Cu (space group Fm-3m), (110) cleavage through a layer of substitutional Sn on Cu sites, Sn areal density 2.77 nm⁻², i.e. 1 per 4 in-plane primitive cells, uncharged cell, interlayer spacing 1.26 Å at the cut by r2SCAN → ideal work of separation (rigid, fully separated) 3.166 J/m²
Al (space group Fm-3m), cleavage through a sheet of Bi on Al sites in the (111) plane, 3.63 Bi per nm² or 1 per 4 primitive cells of the plane, neutral cell, cut between atomic planes 2.30 Å apart by r2SCAN (remark: the guests' form in the crystal is probably only metastable) → unrelaxed E_sep (opening δ = 0.25 Å) 0.084 J/m², unrelaxed E_sep (opening δ = 0.45 Å) 0.233 J/m², unrelaxed E_sep (opening δ = 0.65 Å) 0.388 J/m², unrelaxed E_sep (opening δ = 0.9 Å) 0.563 J/m², unrelaxed E_sep (opening δ = 1.4 Å) 0.830 J/m², unrelaxed E_sep (opening δ = 2.2 Å) 1.071 J/m²
Si (space group Fd-3m), (110) cleavage through a layer of substitutional Ge on Si sites, Ge areal density 1.19 nm⁻², i.e. 1 per 4 in-plane primitive cells, uncharged cell, interlayer spacing 1.92 Å at the cut by r2SCAN → unrelaxed E_sep (opening δ = 2.2 Å) 3.655 J/m², ideal work of separation (rigid, fully separated) 3.859 J/m²